First-principles data

a-Ga-Zn-O (cation ratio Ga:Zn = 1:1), Ga atom (bonded to 4 O; 3.83 Å from the defect) at an O vacancy holding one H (charge +1; as H on metal; the missing O was bonded to 1 Ga and 3 Zn; nearest metals Zn at 1.9 Å, Zn at 1.9 Å, Ga at 2.0 Å, Zn at 2.4 Å and Zn at 3.7 Å) by HSE06 on r²SCAN geometries (remark: such values missed their lab check; a learned potential made the glass) → ⁷¹Ga quadrupole coupling constant (C_Q) -14.8 MHz
bare (110)-oriented GaSb substrate, etch step *SbH2 + *SbH → *Sb + SbH3(g) (SbH3 forming from SbH2 and a neighbouring SbH; once the site has reacted with 3 HBr), simulation cell of 1.58 nm² by HSE06-D3(BJ)//r²SCAN+rVV10 (remark: not checked against measurements; other bonds change too; the initial surface may have a lower form; the path doesn't form the gaseous product) → reverse barrier from the adsorbed products 0.40 eV
the reaction CuI* + Al* → AlI* + Cu* on Cu(111) by rev-vdW-DF2 (remark: the saddle is only one stage's, and another may be higher; DFT didn't follow the whole path) → TS Cu···I distance (bond cleavage) 2.41 Å, iodine-aluminum distance in the activated complex (bond being formed) 4.03 Å, magnitude of the TS imaginary frequency with the slab atoms held fixed 20 1/cm, net atomic Bader charges summed over the adsorbate in the transition state 0.54 e, ZPVE correction to the forward barrier height 0.00 eV
bare (110)-oriented GaAs substrate, etch step *Ga + *AsH2 + HF(g) → *Ga-F + AsH3(g) (HF turning AsH2 into AsH3; once the site has reacted with 2 HF), simulation cell of 1.35 nm² by RPBE//r²SCAN+rVV10 (remark: not checked against measurements) → forward barrier from the adsorbed state 0.15 eV, transition-state energy minus the sum of the isolated reactant energies 0.26 eV, reverse barrier from the adsorbed products 0.35 eV
a-Ga-Zn-O (cation ratio Ga:Zn = 2:1), O atom (bonded to 1 Ga and 2 Zn; 3.52 Å from the defect) at interstitial H (charge -1; as a hydroxyl; nearest metals Ga at 2.4 Å, Zn at 2.7 Å, Ga at 2.8 Å, Ga at 3.0 Å and Ga at 3.0 Å) by DFT-r2SCAN (remark: such values missed their lab check; a learned potential made the glass; metals trap two of the electrons) → ¹⁷O quadrupolar coupling constant C_Q 4.77 MHz, η_Q 0.68
YMg2Cu9 [P63/mmc], r2SCAN structure by LAK → Fermi velocity averaged over the Fermi surface 5.79 ×10⁵ m/s
HfZrO4 [Pc, monoclinic], Hf-site Si next to Hf-site La, polar orthorhombic phase, Hf and Zr in alternate (001) planes, charge 0, spin 1/2, about C1 symmetry, nucleus: Zr with 7 O at 2.06 to 2.33 Å, 2.17 Å from the atom with the most spin by r²SCAN on HSE06 geometries (remark: a lower, rearranged state exists; the isotropic part lacks core polarization; in a test radical the isotropic part was over 25% off the all-electron value) → ⁹¹Zr dipolar hyperfine term T (A∥ = a_iso + 2T) -2.94 MHz
one vanadium atom on an unsupported, defect-free monolayer of 1T-PtS2 by rev-vdW-DF2 on r²SCAN+rVV10 geometries (remark: the same calculation in r2SCAN+rVV10 missed its lab check; at its deepest site the atom has taken the place of one Pt, which it pushed off) → E_sheet + E_free atom − E_sheet+atom at the most stable site 5.06 eV
MgAl2O4 spinel, O-site Br by DFT-HSE06 (remark: a charge may not be stable; the carriers may be the host's own; a further charge may be stable; this method missed its lab check) → highest thermodynamically stable charge state 2 e
elementary step MoO2Br2* → MoO2Br* + Br* on Al-covered Mo(321) with 5.4 preadsorbed Al atoms per nm², in-plane cell area 1.11 nm² by rev-vdW-DF2 (remark: this method missed its lab check on clean surfaces' barriers; the clean surface's value is doubtful) → coverage-induced shift of the transition-state energy from its clean-surface value, both relative to the gas phase 1.30 eV
TiN (100) (bare starting surface, added hydrogen coverage 2.8 nm⁻²), recoil ejection of TiH from the surface, recoil group: whole TiH, direction: outward normal, Ti-N bonds to surface: 5, depth of group's Ti below highest atom: 1.74 Å, cell: 0.71 nm², temperature: 0 K by DFT-r2SCAN (remark: not checked against measurements) → energy cost of removing a neutral TiH group with both fragment and surface held rigid 8.51 eV
calcium- and silicon-codoped wurtzite AlN, with 16.7% and 16.7% of cation sites occupied, respectively, (0001) film biaxially strained by -3%, one Al32Ca8Si8N48 SQS, P reversal in 48 f.u., lowest path found, path unconstrained by HSE06 on r²SCAN+rVV10 geometries (remark: not checked against measurements) → ferroelectric switching energy barrier 67.8 meV per formula unit
zeta-Nb2O5, K at an interstitial site by DFT-r2SCAN (remark: a lower state may be missing) → no. of unpaired e⁻ (charge +1) 0.0, no. of unpaired e⁻ (charge 0) 1
a-In-Ga-O (cation ratio In:Ga = 1:5), Ga atom (neighbours O at 1.78, 1.82, 1.89 and 1.94 Å; nearest metal Ga at 2.66 Å; 3.71 Å from the defect) at an O vacancy (charge +2; the missing O was bonded to 2 In and 2 Ga; nearest metals Ga at 1.7 Å, Ga at 2.2 Å, In at 2.5 Å, In at 2.9 Å and Ga at 3.1 Å) by DFT-r2SCAN (remark: such values missed their lab check; a learned potential made the glass; includes a lasting rearrangement of the glass) → ⁷¹Ga quadrupole coupling constant (C_Q) -25.5 MHz, η_Q 0.84
fluorinated bixbyite Y2O3(111), with 3.1 F per nm², ligand transfer F* + Al(CH3)3 → CH3* + AlF(CH3)2, which hands CH3 to a top Y atom (originally bonded to 3 O and 3 F), 1.94 nm² cell by HSE06-D3(BJ)//r²SCAN+rVV10 (remark: r2SCAN+rVV10 missed its lab check on barriers; a higher saddle may lie on the way; a lower path may exist; the barrier may be largely the molecule's release from another site; the saddle may be that of another motion) → relative energy of the transition state, with the separated reactants as zero 0.21 eV, reverse barrier from the adsorbed products 2.34 eV
oxygen vacancy near the a-La2O3/a-SiO2 interface, 1.2 Å into the amorphous SiO2 from interface 1, total charge 0, reaction: Si-Si + H2O → Si-OH + H-Si by HISS (remark: one path at one site in one model; a route with other bond changes is lower; the reactants have a lower arrangement; not checked against measurements) → activation energy of the forward reaction 1.83 eV
Mg interstitial in a-Y2O3, +2 charge state, average over supercells by DD-PBE0 on r²SCAN geometries (remark: not checked against measurements; a learned potential made the glass) → migration energy barrier to a distance of 10 Å, referenced to the lowest site 3.41 eV
YCoSi2 [Cmcm, orthorhombic] by DFT-PBEsol (remark: not checked against measurements) → electron-phonon coupling parameter 0.466, λ_tr along the a axis 0.461, electron–phonon transport coupling parameter λ_tr for current along b 0.506, λ_tr,c 0.463, logarithmic average phonon frequency ω_log 19.3 meV
initially bare InP(110), after adsorbing 16.3 Br per nm², removal of one surface atom as InBr2(g), 1.47 nm² cell by RPBE//r²SCAN+rVV10 (remark: not checked against measurements; a lower structure may exist; a rebuilt layer, which a real surface needn't reach; an upper bound) → energy of removal at the most favourable site found, using surface ligands where any are needed 1.00 eV
(10-10) surface of AlN with one NH2 bonded to each surface Al and one H bonded to each surface N, recoil ejection of NH2 from the surface, NH2 with 1 N-Al bond to the surface given a translational kick straight out along the normal, its N starting 0.77 Å under the highest atom, in a 0.93 nm² cell at 0 K by r²SCAN molecular dynamics (remark: not checked against measurements; the threshold for a recoil of one of its atoms alone could be quite different) → threshold recoil energy 5.24 eV, recoil threshold energy normalised by the frozen-atom removal energy 1.12
gas-phase protolysis Ni(tmeda)Cl2 + (CH3)2NNH2 → Ni(CH3N(CH3)NH)(tmeda)Cl + HCl, tmeda: tetramethylethylenediamine by collision-limit rate theory on ωB97M-V//ωB97X-D3(BJ) (remark: this method missed its lab check on rates; no saddle was found, and the real rate may be far lower; a ground state's spin is unsure) → upper bound on log10(k_∞/cm³ molecule⁻¹ s⁻¹) at 100 °C -29.2, upper bound on log10(k_∞/cm³ molecule⁻¹ s⁻¹) at 200 °C -25.4, upper bound on log10(k_∞/cm³ molecule⁻¹ s⁻¹) at 300 °C -22.9, upper bound on log10(k_∞/cm³ molecule⁻¹ s⁻¹) at 400 °C -21.1
gas-phase dissociation CrO2(OiPr)2 → CrO(OiPr)2 + O by r²SCAN-D4//ωB97X-D3(BJ) (remark: not checked against measurements; the double hybrid and the other functionals disagree) → bond dissociation energy at 0 K 5.33 eV
fluorinated (-111)-oriented slab of monoclinic HfO2 with 18.3 × 10¹⁴ fluorine atoms per cm², ligand transfer F* + B(OCH3)3 → OCH3* + BF(OCH3)2, which hands OCH3 to a top Hf atom (originally bonded to 5 F and 3 O), surface area of 1.31 nm² per cell by HSE06-D3(BJ)//r²SCAN+rVV10 (remark: r2SCAN+rVV10 missed its lab check on barriers; a higher saddle may lie on the way; other bonds change too; the barrier may be largely the molecule's release from another site; the product has a lower form; the starting site has a lower form; the surface is metastable, as it has a lower form) → overall activation energy with desorption included, taken as the largest climb from any state to a later one 0.93 eV
Ni(111) (clean surface), ordered monolayer of the alkyne C14H26 (R-C≡CH → RCC* + ½ H2, R = dodecyl) by optB88-vdW on rev-vdW-DF2 geometries (remark: not checked against measurements; a small difference, which magnifies errors) → energy change per molecule added on taking the packing density from 3.85 to 4.81 per nm² (negative if energy is released) -2.7 eV, energy change per molecule added on taking the packing density from 4.81 to 5.50 per nm² (negative if energy is released) -3.2 eV
charge-compensated Gd/Si co-doped polar orthorhombic Hf0.5Zr0.5O2 (Pca2_1) with Gd on 12.5% and Si on 6.25% of cation sites and vacancies on 3.12% of O sites, relaxed lattice parameters and positions (zero stress), one Hf13Zr13Gd4Si2O62 SQS, no configurational averaging by r²SCAN+rVV10 (remark: a more distorted form of the stress-free polar phase is lower) → one third of the trace of the static dielectric tensor at fixed strain 24.9, static dielectric tensor component ε_11 at fixed strain, with 1 along the long axis a 20.7, ε_b at fixed strain (static) 25.0, static dielectric tensor component ε_33 at fixed strain, with 3 along the polar axis c 28.9
CuZn [Pm-3m, cubic], stretched along [111], otherwise unconstrained by DFT-r2SCAN (remark: past the first instability in r2SCAN) → lateral strain ε_lat parallel to [1-10] at 5% axial extension -1.0 %, lateral strain ε_lat parallel to [1-10] at 7.5% axial extension -1.5 %, lateral strain ε_lat parallel to [1-10] at 10% axial extension -2.1 %, lateral strain ε_lat parallel to [1-10] at 12.5% axial extension -2.5 %, lateral strain ε_lat parallel to [1-10] at 15% axial extension -3.1 %, lateral strain ε_lat parallel to [1-10] at 17.5% axial extension -3.6 %
Al(hfac)I2 adsorbed on Al/Cu-terminated η2-CuAl(001) (axes b < c < a), hfac: hexafluoroacetylacetonate by optB88-vdW//rev-vdW-DF2 (remark: the same calculation in rev-vdW-DF2 missed its lab check) → adsorption energy E_ads (negative = bound) -3.23 eV, ΔE_form vs. solid Al and gaseous HI, H2O, CH4, HF, H2 2.35 eV
glassy LaAlO3, reaction La-O + HCl → La-Cl + H-O of one molecule with one La-O bond, local geometry of one bond selected for a low transition state: length 2.28 Å, La–O–La angles involving it 103° and 114°, 6 O nearest neighbours at the attacked La, 3 La at the leaving O by PBE0-D3(BJ) on r²SCAN+rVV10 geometries (remark: the same calculation in r2SCAN+rVV10 missed its lab check on reaction energies; a learned potential made the glass; other bonds change too; the search is unsure in glasses with a metal; the molecule falls apart with no barrier; the attacked bond doesn't fully break) → reaction energy ΔE referenced to the isolated molecule and the bare glass, negative if favorable -1.42 eV
BiSbTe3 [P2/m, monoclinic], Bi-site Ir, ordered structure, atoms exchanged with the bulk elements by r²SCAN+rVV10 with HSE06 band edges (remark: an unsure finite-size correction; not checked against measurements) → defect formation energy at mid-gap 0.73 eV, stable charge state q at midgap E_F 0.00 e
clean Ge(100)-p(2×2) surface with asymmetric dimers, C atom (bonded to 3 H and C) of intact adsorbed EtCOOH, surface coverage 0.78 nm⁻² by r²SCAN+rVV10 → bond distance R(C–H) 1.09 Å, length of the C–C bond 1.52 Å, z − z(top heavy atom of the adsorbate-free surface) 2.7 Å
adsorbed CH3 on RhAl(110) (mixed Al/Rh termination, Al precoverage 9.9 nm⁻²), in-plane cell area 1.01 nm² by rev-vdW-DF2 → net QTAIM charge on the adsorbate -0.73 e, work function change upon adsorption, ΔΦ 0.05 eV, maximum harmonic vibrational wavenumber of the adsorbate 3009 1/cm
bare monoclinic ZrO2 (-111) slab, band of the symmetric Si-C stretch of CH3 bonded to Si (one mode per cell) at the reacting site after the step SiMe3(NMe2) → SiMe3* + NMe2*, in-plane cell area of 1.3 nm² by r²SCAN+rVV10 (remark: not checked against measurements; the product may have lower forms) → I_IR per cell (E ⊥ surface) 0.3 km/mol